Relaxed structures from a DFT study of a neutral Pb atom on Si's site in H-covered Si(001)-2×1, strained by +1.5% in its plane

They can include metastable forms and reference structures, such as a clean host or a free molecule. Learned potentials proposed many of the starting structures, and made any amorphous part.

A slab (H48PbSi223), relaxed in r2SCAN+rVV10 with the first 64 atoms held:
272
Lattice="15.6054 0 0 0 15.6054 0 0 0 32.5" pbc="T T F"
H 1.144 1.951 6
H 2.758 1.951 6
H 5.045 1.951 6
H 6.659 1.951 6
H 8.946 1.951 6
H 10.56 1.951 6
H 12.848 1.951 6
H 14.462 1.951 6
H 1.144 5.852 6
H 2.758 5.852 6
H 5.045 5.852 6
H 6.659 5.852 6
H 8.946 5.852 6
H 10.56 5.852 6
H 12.848 5.852 6
H 14.462 5.852 6
H 1.144 9.753 6
H 2.758 9.753 6
H 5.045 9.753 6
H 6.659 9.753 6
H 8.946 9.753 6
H 10.56 9.753 6
H 12.848 9.753 6
H 14.462 9.753 6
H 1.144 13.655 6
H 2.758 13.655 6
H 5.045 13.655 6
H 6.659 13.655 6
H 8.946 13.655 6
H 10.56 13.655 6
H 12.848 13.655 6
H 14.462 13.655 6
Si 0 1.951 6.955
Si 3.901 1.951 6.955
Si 7.803 1.951 6.955
Si 11.704 1.951 6.955
Si 0 5.852 6.955
Si 3.901 5.852 6.955
Si 7.803 5.852 6.955
Si 11.704 5.852 6.955
Si 0 9.753 6.955
Si 3.901 9.753 6.955
Si 7.803 9.753 6.955
Si 11.704 9.753 6.955
Si 0 13.655 6.955
Si 3.901 13.655 6.955
Si 7.803 13.655 6.955
Si 11.704 13.655 6.955
Si 0 0 8.3
Si 3.901 0 8.3
Si 7.803 0 8.3
Si 11.704 0 8.3
Si 0 3.901 8.3
Si 3.901 3.901 8.3
Si 7.803 3.901 8.3
Si 11.704 3.901 8.3
Si 0 7.803 8.3
Si 3.901 7.803 8.3
Si 7.803 7.803 8.3
Si 11.704 7.803 8.3
Si 0 11.704 8.3
Si 3.901 11.704 8.3
Si 7.803 11.704 8.3
Si 11.704 11.704 8.3
Si 1.951 0 9.64
Si 5.852 0 9.646
Si 9.753 0 9.639
Si 13.655 0 9.646
Si 1.951 3.901 9.64
Si 5.852 3.902 9.646
Si 9.753 3.902 9.639
Si 13.654 3.902 9.646
Si 1.951 7.803 9.639
Si 5.852 7.803 9.646
Si 9.753 7.803 9.639
Si 13.655 7.803 9.646
Si 1.951 11.704 9.64
Si 5.852 11.704 9.646
Si 9.753 11.704 9.639
Si 13.654 11.704 9.646
Si 1.951 1.951 10.981
Si 5.853 1.951 10.991
Si 9.753 1.951 10.98
Si 13.654 1.951 10.991
Si 1.951 5.852 10.98
Si 5.852 5.852 10.992
Si 9.753 5.852 10.98
Si 13.654 5.852 10.992
Si 1.951 9.753 10.98
Si 5.852 9.753 10.992
Si 9.753 9.753 10.98
Si 13.654 9.753 10.992
Si 1.951 13.654 10.981
Si 5.853 13.654 10.991
Si 9.753 13.654 10.98
Si 13.654 13.654 10.991
Si 0.006 1.952 12.329
Si 3.895 1.952 12.329
Si 7.81 1.951 12.329
Si 11.696 1.952 12.329
Si 0.007 5.853 12.329
Si 3.895 5.853 12.329
Si 7.81 5.852 12.329
Si 11.696 5.853 12.329
Si 0.007 9.752 12.329
Si 3.895 9.753 12.329
Si 7.81 9.753 12.329
Si 11.696 9.753 12.329
Si 0.006 13.653 12.329
Si 3.895 13.654 12.329
Si 7.81 13.654 12.329
Si 11.696 13.654 12.329
Si 0.008 0 13.67
Si 3.894 0 13.672
Si 7.814 0 13.672
Si 11.693 0 13.672
Si 0.01 3.903 13.673
Si 3.892 3.903 13.673
Si 7.814 3.902 13.673
Si 11.693 3.903 13.673
Si 0.01 7.802 13.674
Si 3.892 7.803 13.674
Si 7.814 7.802 13.674
Si 11.693 7.803 13.674
Si 0.01 11.701 13.673
Si 3.892 11.703 13.673
Si 7.814 11.703 13.673
Si 11.693 11.703 13.673
Si 1.95 0 15.032
Si 5.855 0 14.995
Si 9.753 0 15.039
Si 13.653 0 14.992
Si 1.951 3.903 15.039
Si 5.853 3.903 14.995
Si 9.753 3.903 15.041
Si 13.653 3.904 14.994
Si 1.951 7.803 15.039
Si 5.853 7.803 14.995
Si 9.753 7.803 15.042
Si 13.654 7.803 14.995
Si 1.951 11.702 15.039
Si 5.853 11.702 14.995
Si 9.753 11.702 15.041
Si 13.653 11.701 14.994
Si 5.855 1.952 16.328
Si 13.654 1.952 16.325
Si 5.854 5.853 16.331
Si 13.651 5.854 16.331
Si 5.854 9.752 16.331
Si 13.651 9.751 16.331
Si 5.855 13.653 16.328
Si 13.654 13.653 16.325
Si 1.95 1.949 16.385
Si 9.754 1.951 16.392
Si 1.951 5.854 16.394
Si 9.753 5.853 16.397
Si 1.951 9.752 16.394
Si 9.753 9.752 16.397
Si 1.95 13.657 16.385
Si 9.754 13.654 16.392
Si 3.934 1.948 17.695
Si 15.572 1.949 17.697
Si 7.771 1.954 17.707
Si 11.74 1.953 17.701
Si 3.938 5.854 17.706
Si 7.768 5.854 17.71
Si 11.736 5.856 17.712
Si 15.569 5.853 17.704
Si 11.736 9.749 17.712
Si 3.937 9.752 17.706
Si 7.768 9.752 17.711
Si 15.569 9.752 17.704
Si 3.934 13.657 17.695
Si 7.771 13.651 17.707
Si 11.74 13.652 17.701
Si 15.572 13.657 17.697
Si 3.949 0 19.041
Si 7.754 0 19.045
Si 11.758 0 19.039
Si 15.557 0 19.043
Si 3.946 3.895 19.038
Si 11.753 3.902 19.049
Si 15.559 3.898 19.04
Si 15.553 7.803 19.05
Si 3.946 11.71 19.038
Si 11.753 11.703 19.05
Si 15.559 11.708 19.041
Si 7.76 3.904 19.056
Si 3.953 7.803 19.055
Si 7.753 7.803 19.059
Si 11.743 7.803 19.066
Si 7.76 11.701 19.056
Si 1.951 0 20.281
Si 9.76 0 20.273
Si 1.95 3.899 20.281
Si 9.76 3.911 20.301
Si 1.949 7.803 20.286
Si 9.742 7.803 20.315
Si 1.95 11.706 20.281
Si 9.76 11.694 20.301
Si 5.848 0 20.486
Si 13.657 0 20.488
Si 5.844 3.891 20.482
Si 13.66 3.895 20.485
Si 5.856 7.803 20.507
Si 13.652 7.803 20.501
Si 5.844 11.715 20.482
Si 13.66 11.71 20.485
Si 1.951 1.95 21.585
Si 9.759 1.945 21.581
Si 1.947 5.849 21.585
Si 9.747 5.857 21.628
Si 9.747 9.749 21.628
Si 1.947 9.756 21.585
Si 1.951 13.656 21.585
Si 9.759 13.66 21.581
Si 5.849 1.945 21.874
Si 13.658 1.948 21.874
Si 5.834 5.831 21.871
Si 13.659 5.839 21.871
Si 5.833 9.774 21.871
Si 13.659 9.767 21.871
Si 5.849 13.661 21.875
Si 13.658 13.657 21.874
Si 0.124 1.949 23.081
Si 3.778 1.949 23.083
Si 7.928 1.917 23.07
Si 11.586 1.946 23.079
Si 7.888 5.732 23.081
Si 0.121 5.848 23.082
Si 3.77 5.847 23.084
Si 11.603 5.844 23.101
Si 0.121 9.757 23.082
Si 3.77 9.758 23.084
Si 11.603 9.761 23.101
Si 7.887 9.873 23.081
Si 0.123 13.656 23.081
Si 3.778 13.656 23.083
Si 7.928 13.688 23.07
Si 11.586 13.659 23.079
Si 0.744 0 24.28
Si 3.155 0 24.282
Si 8.555 0 24.28
Si 10.965 0 24.281
Si 8.547 3.83 24.284
Si 0.742 3.898 24.281
Si 3.153 3.897 24.283
Si 10.961 3.887 24.288
Si 0.741 7.803 24.276
Si 3.155 7.803 24.278
Si 0.742 11.707 24.281
Si 3.153 11.708 24.283
Si 10.961 11.718 24.288
Si 8.547 11.776 24.284
Si 11.195 7.803 24.354
Pb 8.515 7.803 24.588
H 0.225 0 25.681
H 3.673 0 25.682
H 8.028 0 25.677
H 11.485 0 25.681
H 8.024 3.838 25.682
H 0.223 3.897 25.682
H 3.672 3.899 25.683
H 11.472 3.873 25.691
H 0.226 7.803 25.678
H 3.67 7.803 25.679
H 11.879 7.803 25.682
H 0.223 11.708 25.682
H 3.672 11.707 25.684
H 11.473 11.733 25.691
H 8.024 11.767 25.683
H 7.89 7.803 26.248

A slab (H48PbSi223), relaxed in r2SCAN+rVV10 with the first 64 atoms held:
272
Lattice="15.6054 0 0 0 15.6054 0 0 0 32.5" pbc="T T F"
H 1.144 1.951 6
H 2.758 1.951 6
H 5.045 1.951 6
H 6.659 1.951 6
H 8.946 1.951 6
H 10.56 1.951 6
H 12.848 1.951 6
H 14.462 1.951 6
H 1.144 5.852 6
H 2.758 5.852 6
H 5.045 5.852 6
H 6.659 5.852 6
H 8.946 5.852 6
H 10.56 5.852 6
H 12.848 5.852 6
H 14.462 5.852 6
H 1.144 9.753 6
H 2.758 9.753 6
H 5.045 9.753 6
H 6.659 9.753 6
H 8.946 9.753 6
H 10.56 9.753 6
H 12.848 9.753 6
H 14.462 9.753 6
H 1.144 13.655 6
H 2.758 13.655 6
H 5.045 13.655 6
H 6.659 13.655 6
H 8.946 13.655 6
H 10.56 13.655 6
H 12.848 13.655 6
H 14.462 13.655 6
Si 0 1.951 6.955
Si 3.901 1.951 6.955
Si 7.803 1.951 6.955
Si 11.704 1.951 6.955
Si 0 5.852 6.955
Si 3.901 5.852 6.955
Si 7.803 5.852 6.955
Si 11.704 5.852 6.955
Si 0 9.753 6.955
Si 3.901 9.753 6.955
Si 7.803 9.753 6.955
Si 11.704 9.753 6.955
Si 0 13.655 6.955
Si 3.901 13.655 6.955
Si 7.803 13.655 6.955
Si 11.704 13.655 6.955
Si 0 0 8.3
Si 3.901 0 8.3
Si 7.803 0 8.3
Si 11.704 0 8.3
Si 0 3.901 8.3
Si 3.901 3.901 8.3
Si 7.803 3.901 8.3
Si 11.704 3.901 8.3
Si 0 7.803 8.3
Si 3.901 7.803 8.3
Si 7.803 7.803 8.3
Si 11.704 7.803 8.3
Si 0 11.704 8.3
Si 3.901 11.704 8.3
Si 7.803 11.704 8.3
Si 11.704 11.704 8.3
Si 1.951 0 9.639
Si 5.852 0 9.646
Si 9.753 0 9.639
Si 13.654 0 9.646
Si 1.951 3.901 9.639
Si 5.852 3.901 9.646
Si 9.753 3.901 9.639
Si 13.654 3.901 9.646
Si 1.951 7.803 9.639
Si 5.852 7.803 9.646
Si 9.753 7.803 9.639
Si 13.654 7.803 9.646
Si 1.951 11.704 9.639
Si 5.852 11.704 9.646
Si 9.753 11.704 9.639
Si 13.654 11.704 9.646
Si 1.952 1.951 10.98
Si 5.853 1.951 10.992
Si 9.753 1.951 10.98
Si 13.654 1.951 10.992
Si 1.951 5.852 10.98
Si 5.852 5.852 10.992
Si 9.753 5.852 10.98
Si 13.654 5.852 10.992
Si 1.952 9.753 10.98
Si 5.853 9.753 10.992
Si 9.753 9.753 10.98
Si 13.654 9.753 10.992
Si 1.952 13.655 10.979
Si 5.852 13.655 10.991
Si 9.752 13.655 10.979
Si 13.653 13.655 10.991
Si 0.008 1.951 12.329
Si 3.896 1.951 12.33
Si 7.81 1.951 12.33
Si 11.696 1.951 12.33
Si 0.007 5.852 12.328
Si 3.895 5.852 12.329
Si 7.81 5.852 12.33
Si 11.696 5.852 12.329
Si 0.008 9.753 12.329
Si 3.896 9.753 12.33
Si 7.81 9.753 12.33
Si 11.696 9.753 12.33
Si 0.007 13.655 12.324
Si 3.896 13.655 12.33
Si 7.809 13.655 12.33
Si 11.694 13.655 12.329
Si 3.894 0.001 13.674
Si 7.813 0 13.674
Si 11.691 0 13.673
Si 0.01 3.902 13.672
Si 3.892 3.902 13.674
Si 7.813 3.902 13.674
Si 11.692 3.902 13.674
Si 0.01 7.801 13.672
Si 3.892 7.802 13.674
Si 7.813 7.802 13.674
Si 11.692 7.803 13.674
Si 0.011 11.706 13.669
Si 3.894 11.704 13.674
Si 7.813 11.704 13.673
Si 11.691 11.705 13.673
Si 0.011 15.603 13.669
Si 5.855 0.001 14.998
Si 9.751 0.001 15.042
Si 13.655 -0.001 14.988
Si 1.951 3.902 15.038
Si 5.853 3.902 14.997
Si 9.752 3.902 15.043
Si 13.654 3.903 14.992
Si 1.951 7.802 15.038
Si 5.853 7.802 14.997
Si 9.752 7.802 15.043
Si 13.654 7.801 14.992
Si 1.951 11.706 15.035
Si 5.855 11.703 14.998
Si 9.751 11.703 15.042
Si 13.655 11.706 14.988
Si 1.951 15.603 15.035
Si 13.653 1.949 16.32
Si 5.854 1.953 16.333
Si 5.853 5.852 16.333
Si 13.651 5.852 16.328
Si 5.854 9.751 16.332
Si 13.653 9.755 16.32
Si 5.857 13.655 16.333
Si 13.657 13.655 16.323
Si 1.946 1.948 16.386
Si 9.751 1.952 16.397
Si 1.95 5.852 16.393
Si 9.752 5.852 16.399
Si 1.946 9.756 16.386
Si 9.75 9.752 16.397
Si 1.96 13.655 16.392
Si 9.752 13.655 16.395
Si 3.929 1.944 17.696
Si 15.566 1.949 17.697
Si 7.767 1.958 17.716
Si 11.742 1.951 17.699
Si 3.936 5.852 17.707
Si 7.767 5.852 17.714
Si 11.737 5.852 17.71
Si 15.568 5.852 17.702
Si 7.767 9.747 17.716
Si 3.929 9.76 17.696
Si 11.741 9.753 17.699
Si 15.566 9.755 17.697
Si 3.945 13.655 17.711
Si 7.77 13.655 17.714
Si 11.741 13.655 17.699
Si 15.578 13.655 17.694
Si 11.759 0 19.04
Si 3.936 3.89 19.038
Si 11.749 3.896 19.049
Si 15.545 3.898 19.042
Si 3.936 7.814 19.038
Si 11.749 7.808 19.049
Si 15.545 7.806 19.042
Si 11.759 11.704 19.04
Si 15.565 11.706 19.037
Si 15.565 15.603 19.037
Si 3.959 0.003 19.054
Si 7.759 0.004 19.057
Si 7.754 3.909 19.068
Si 7.754 7.796 19.068
Si 3.959 11.701 19.054
Si 7.759 11.7 19.057
Si 1.956 0 20.284
Si 9.765 0.006 20.285
Si 1.936 3.896 20.279
Si 9.76 3.907 20.305
Si 1.936 7.808 20.279
Si 9.76 7.797 20.305
Si 1.956 11.704 20.284
Si 9.765 11.698 20.285
Si 5.86 0.008 20.508
Si 5.829 3.885 20.488
Si 13.648 3.903 20.496
Si 5.829 7.819 20.488
Si 13.648 7.802 20.496
Si 5.86 11.696 20.508
Si 13.666 11.71 20.477
Si 13.666 15.599 20.477
Si 1.954 1.95 21.588
Si 9.774 1.951 21.6
Si 1.879 5.852 21.571
Si 9.799 5.852 21.608
Si 1.954 9.754 21.588
Si 9.774 9.753 21.6
Si 1.958 13.655 21.587
Si 9.767 13.655 21.578
Si 5.664 5.852 21.813
Si 13.67 1.938 21.859
Si 5.863 1.956 21.909
Si 13.635 5.852 21.891
Si 5.863 9.747 21.909
Si 13.67 9.766 21.86
Si 5.858 13.655 21.884
Si 13.667 13.655 21.865
Si 0.123 1.943 23.078
Si 7.958 1.903 23.108
Si 11.618 1.932 23.078
Si 3.775 1.953 23.095
Si 0.086 5.852 23.091
Si 3.673 5.852 23.069
Si 11.585 5.852 23.12
Si 0.123 9.76 23.078
Si 3.775 9.751 23.095
Si 7.958 9.8 23.108
Si 11.618 9.772 23.078
Si 0.128 13.655 23.079
Si 3.783 13.655 23.088
Si 7.94 13.655 23.072
Si 11.599 13.655 23.07
Pb 7.792 5.852 23.355
Si 0.714 3.896 24.282
Si 3.123 3.899 24.284
Si 11.056 3.859 24.322
Si 0.714 7.808 24.282
Si 3.123 7.805 24.284
Si 11.056 7.845 24.322
Si 0.743 11.707 24.281
Si 3.155 11.706 24.287
Si 8.573 11.742 24.28
Si 10.984 11.716 24.279
Si 0.743 15.603 24.281
Si 3.155 15.604 24.287
Si 8.573 15.567 24.28
Si 10.984 15.594 24.279
Si 8.672 3.66 24.5
Si 8.672 8.043 24.501
H 0.191 3.888 25.681
H 3.65 3.931 25.681
H 11.663 3.851 25.687
H 0.19 7.816 25.681
H 3.65 7.773 25.681
H 11.663 7.853 25.687
H 0.222 11.708 25.681
H 3.669 11.707 25.689
H 8.053 11.736 25.68
H 11.506 11.722 25.678
H 0.222 15.602 25.681
H 3.669 15.603 25.689
H 8.052 15.574 25.68
H 11.507 15.588 25.678
H 8.242 3.505 25.921
H 8.242 8.198 25.921

A slab (H48PbSi223), relaxed in r2SCAN+rVV10 with the first 64 atoms held:
272
Lattice="15.6054 0 0 0 15.6054 0 0 0 32.5" pbc="T T F"
H 1.144 1.951 6
H 2.758 1.951 6
H 5.045 1.951 6
H 6.659 1.951 6
H 8.946 1.951 6
H 10.56 1.951 6
H 12.848 1.951 6
H 14.462 1.951 6
H 1.144 5.852 6
H 2.758 5.852 6
H 5.045 5.852 6
H 6.659 5.852 6
H 8.946 5.852 6
H 10.56 5.852 6
H 12.848 5.852 6
H 14.462 5.852 6
H 1.144 9.753 6
H 2.758 9.753 6
H 5.045 9.753 6
H 6.659 9.753 6
H 8.946 9.753 6
H 10.56 9.753 6
H 12.848 9.753 6
H 14.462 9.753 6
H 1.144 13.655 6
H 2.758 13.655 6
H 5.045 13.655 6
H 6.659 13.655 6
H 8.946 13.655 6
H 10.56 13.655 6
H 12.848 13.655 6
H 14.462 13.655 6
Si 0 1.951 6.955
Si 3.901 1.951 6.955
Si 7.803 1.951 6.955
Si 11.704 1.951 6.955
Si 0 5.852 6.955
Si 3.901 5.852 6.955
Si 7.803 5.852 6.955
Si 11.704 5.852 6.955
Si 0 9.753 6.955
Si 3.901 9.753 6.955
Si 7.803 9.753 6.955
Si 11.704 9.753 6.955
Si 0 13.655 6.955
Si 3.901 13.655 6.955
Si 7.803 13.655 6.955
Si 11.704 13.655 6.955
Si 0 0 8.3
Si 3.901 0 8.3
Si 7.803 0 8.3
Si 11.704 0 8.3
Si 0 3.901 8.3
Si 3.901 3.901 8.3
Si 7.803 3.901 8.3
Si 11.704 3.901 8.3
Si 0 7.803 8.3
Si 3.901 7.803 8.3
Si 7.803 7.803 8.3
Si 11.704 7.803 8.3
Si 0 11.704 8.3
Si 3.901 11.704 8.3
Si 7.803 11.704 8.3
Si 11.704 11.704 8.3
Si 1.951 0 9.64
Si 5.852 0.001 9.645
Si 9.753 0 9.64
Si 13.655 0.002 9.644
Si 1.951 3.901 9.64
Si 5.852 3.902 9.646
Si 9.753 3.901 9.64
Si 13.655 3.902 9.646
Si 1.951 7.803 9.64
Si 5.852 7.802 9.646
Si 9.753 7.803 9.64
Si 13.655 7.802 9.646
Si 1.951 11.704 9.64
Si 5.852 11.703 9.645
Si 9.753 11.704 9.64
Si 13.655 11.702 9.644
Si 1.951 1.951 10.981
Si 5.852 1.951 10.991
Si 9.753 1.951 10.981
Si 13.655 1.952 10.993
Si 1.951 5.852 10.981
Si 5.852 5.852 10.992
Si 9.753 5.852 10.981
Si 13.655 5.852 10.992
Si 1.951 9.753 10.981
Si 5.852 9.753 10.991
Si 9.753 9.753 10.981
Si 13.655 9.752 10.992
Si 1.951 13.655 10.98
Si 5.852 13.655 10.99
Si 9.753 13.655 10.98
Si 13.655 13.655 10.985
Si 0.007 1.951 12.331
Si 3.895 1.951 12.33
Si 7.809 1.951 12.33
Si 11.697 1.952 12.331
Si 0.007 5.852 12.33
Si 3.895 5.852 12.33
Si 7.809 5.852 12.33
Si 11.697 5.852 12.33
Si 0.007 9.752 12.331
Si 3.895 9.753 12.33
Si 7.809 9.753 12.33
Si 11.697 9.753 12.331
Si 0.003 13.655 12.324
Si 3.896 13.655 12.328
Si 7.808 13.654 12.328
Si 11.701 13.655 12.324
Si 3.893 0 13.672
Si 7.811 -0.001 13.672
Si 0.011 3.902 13.675
Si 3.892 3.902 13.675
Si 7.812 3.901 13.675
Si 11.693 3.903 13.675
Si 0.011 7.801 13.675
Si 3.892 7.803 13.675
Si 7.812 7.802 13.675
Si 11.693 7.802 13.675
Si 0.007 11.707 13.669
Si 3.893 11.705 13.672
Si 7.811 11.704 13.672
Si 11.697 11.707 13.669
Si 0.007 15.602 13.669
Si 11.697 15.603 13.669
Si 5.852 -0.001 14.998
Si 13.655 0.002 14.996
Si 1.952 3.902 15.041
Si 5.852 3.901 14.998
Si 9.752 3.902 15.041
Si 13.655 3.903 14.997
Si 1.952 7.802 15.041
Si 5.852 7.803 14.998
Si 9.752 7.802 15.041
Si 13.655 7.801 14.997
Si 1.948 11.71 15.031
Si 5.852 11.705 14.998
Si 9.756 11.71 15.031
Si 13.655 11.702 14.996
Si 1.948 15.6 15.031
Si 9.756 15.6 15.031
Si 5.852 1.95 16.333
Si 13.655 1.953 16.333
Si 5.852 5.852 16.334
Si 13.655 5.852 16.334
Si 5.852 9.754 16.333
Si 13.655 9.751 16.333
Si 5.852 13.655 16.335
Si 13.655 13.655 16.327
Si 1.944 1.941 16.381
Si 9.76 1.941 16.381
Si 1.955 5.852 16.4
Si 9.749 5.852 16.4
Si 1.944 9.763 16.381
Si 9.76 9.763 16.381
Si 1.956 13.655 16.391
Si 9.748 13.655 16.391
Si 3.921 1.938 17.693
Si 7.783 1.938 17.693
Si 11.735 1.952 17.705
Si 15.574 1.953 17.705
Si 3.941 5.852 17.717
Si 7.763 5.852 17.717
Si 11.736 5.852 17.709
Si 15.574 5.852 17.709
Si 3.921 9.766 17.693
Si 7.783 9.766 17.693
Si 11.735 9.751 17.705
Si 15.574 9.752 17.705
Si 3.938 13.655 17.715
Si 7.766 13.655 17.715
Si 11.733 13.655 17.697
Si 15.576 13.655 17.697
Si 3.932 3.879 19.037
Si 7.773 3.88 19.037
Si 3.932 7.824 19.037
Si 7.772 7.825 19.037
Si 11.747 11.707 19.041
Si 15.562 11.707 19.041
Si 11.747 15.603 19.041
Si 15.562 15.603 19.041
Si 3.952 0.002 19.06
Si 7.752 0.002 19.06
Si 11.746 3.903 19.055
Si 15.564 3.903 19.055
Si 11.746 7.801 19.055
Si 15.564 7.801 19.055
Si 3.952 11.702 19.06
Si 7.752 11.702 19.06
Si 1.95 0.002 20.292
Si 9.754 0.001 20.292
Si 1.95 3.906 20.313
Si 9.754 3.906 20.313
Si 1.95 7.798 20.313
Si 9.754 7.798 20.313
Si 1.95 11.702 20.292
Si 9.755 11.702 20.292
Si 5.852 3.752 20.419
Si 5.852 7.951 20.419
Si 13.655 3.899 20.489
Si 13.655 7.805 20.489
Si 5.852 11.718 20.52
Si 13.655 11.714 20.473
Si 5.852 15.591 20.52
Si 13.655 15.595 20.473
Si 1.942 1.95 21.602
Si 9.762 1.95 21.602
Si 1.91 5.852 21.639
Si 9.794 5.852 21.639
Si 1.942 9.754 21.602
Si 9.762 9.754 21.602
Si 1.95 13.655 21.592
Si 9.754 13.655 21.592
Si 5.852 1.919 21.914
Si 13.655 1.932 21.85
Si 13.655 5.852 21.873
Si 5.852 9.784 21.914
Si 13.655 9.772 21.85
Si 5.852 13.655 21.897
Si 13.655 13.655 21.867
Pb 5.852 5.852 22
Si 0.095 1.933 23.075
Si 11.609 1.933 23.075
Si 3.754 1.961 23.115
Si 7.95 1.961 23.115
Si 0.074 5.852 23.11
Si 11.63 5.852 23.11
Si 3.754 9.743 23.116
Si 7.95 9.743 23.115
Si 0.095 9.771 23.075
Si 11.609 9.771 23.075
Si 0.115 13.655 23.079
Si 3.772 13.655 23.096
Si 7.932 13.655 23.096
Si 11.589 13.655 23.079
Si 3.577 5.852 23.288
Si 8.127 5.852 23.288
Si 0.634 3.873 24.31
Si 11.07 3.873 24.31
Si 0.634 7.831 24.31
Si 11.07 7.831 24.31
Si 0.726 11.709 24.284
Si 3.139 11.707 24.294
Si 8.565 11.707 24.294
Si 10.978 11.71 24.284
Si 0.726 15.6 24.284
Si 3.139 15.602 24.294
Si 8.565 15.602 24.294
Si 10.978 15.6 24.284
Si 3.035 3.847 24.389
Si 8.669 3.847 24.389
Si 3.035 7.857 24.389
Si 8.669 7.857 24.389
H 0.055 3.856 25.686
H 11.649 3.856 25.687
H 0.055 7.848 25.686
H 11.649 7.848 25.686
H 0.201 11.711 25.682
H 3.645 11.712 25.699
H 8.058 11.711 25.699
H 11.503 11.711 25.682
H 0.201 15.599 25.682
H 3.646 15.598 25.698
H 8.058 15.598 25.699
H 11.503 15.599 25.682
H 3.531 3.804 25.796
H 8.173 3.804 25.796
H 3.531 7.9 25.796
H 8.173 7.9 25.796
